At the HSE06@PBE level, ZnSiN2 (space group R3m) shows a calculated min. direct gap of 2.056 eV. According to DFT (LDA), HgSnS2 (space group P4/mmm) has a mean atomic volume of 21.1 Å³/atom. According to r2SCAN+rVV10, Sn₃SiC₂ (space group P3m1) ((0001) biaxial strain, ε∥ = +2.4%, ε⊥ = 0) has a density of states N(E) averaged over approximately EF ± 0.2 eV of 0.294 states/eV per atom, an elastic strain energy of 15.75 meV atom⁻¹ and a ⟨σ∥⟩ (tension positive) of 5.205 GPa. At the rev-vdW-DF2 level, Pb₂SSe (space group Amm2) (remark: without LO-TO splitting) shows a highest-frequency Γ mode without LO–TO splitting of 199 cm^-1.